First-principles data

Rb2Li2PaSe4 (C2/m)
functional: r²SCAN+rVV10 shifted to the HSE06 gap
refractive index at 589 nm at 4° to the c axis: 2.11
refractive index n for 589 nm light polarised nearly normal to the b–c plane: 2.20
n (E ∥ b, λ = 589 nm): 2.22

Cu2HgI2Cl2 (P2, #3)
functional: r²SCAN+rVV10 shifted to the HSE06 gap
n (E ∥ b, λ = 589 nm): 2.31
RI at 589 nm (vibration direction 39° from a): 2.33
refractive index at 589 nm at 33° to the c axis: 3.24

Cs3KZn2Cl8 (P-3m1, #164)
functional: r²SCAN+rVV10 shifted to the HSE06 gap
n(E ⊥ c) at 589 nm: 1.63
refractive index along the c axis at 589 nm: 1.66

AgCuS (Cmcm, #63)
functional: r²SCAN shifted to the HSE06 gap
index of refraction along a at a wavelength of 589 nm: 3.67
n (E ∥ b, λ = 589 nm): 2.96
refractive index along the c axis at 589 nm: 3.06

K2ThMo3O12 (C2/c, #15)
functional: r²SCAN shifted to the HSE06 gap
n (E ∥ b, λ = 589 nm): 2.00
refractive index at 589 nm at 41° to the c axis: 2.02
RI at 589 nm (vibration direction 26° from a): 2.03

Hf2ON2 (Cc, #9)
functional: r²SCAN shifted to the HSE06 gap
refractive index at 589 nm at 60° to the c axis: 2.52
n (E ∥ b, λ = 589 nm): 2.67
RI at 589 nm (vibration direction 27° from a): 2.68

KTlH2Cl4 (I422, #97)
functional: r²SCAN shifted to the HSE06 gap + spin-orbit coupling
n(E ⊥ c) at 589 nm: 1.86
refractive index along the c axis at 589 nm: 1.77

MnGa2Se4 (I-42m, #121)
functional: r²SCAN shifted to the HSE06 gap
n(E ⊥ c) at 589 nm: 2.78
refractive index along the c axis at 589 nm: 2.82

LiVOF4 (P21/c)
functional: r²SCAN shifted to the HSE06 gap
refractive index at 589 nm at 8° to the c axis: 1.67
refractive index n for 589 nm light polarised nearly normal to the b–c plane: 1.76
n (E ∥ b, λ = 589 nm): 1.80

FeTe3O7Br (P2_1/c, #14)
functional: r²SCAN+U shifted to the HSE06 gap
RI at 589 nm (vibration direction 23° from a): 2.12
n (E ∥ b, λ = 589 nm): 2.22
refractive index at 589 nm at 43° to the c axis: 2.28

FeAl(BO3)2 (R-3, #148)
functional: r²SCAN+U shifted to the HSE06 gap
n(E ⊥ c) at 589 nm: 1.94
refractive index along the c axis at 589 nm: 1.87

KCu3Se2 (C2/m)
functional: r²SCAN shifted to the HSE06 gap
refractive index at 589 nm at 38° to the c axis: 3.09
RI at 589 nm (vibration direction 16° from a): 3.20
n (E ∥ b, λ = 589 nm): 3.32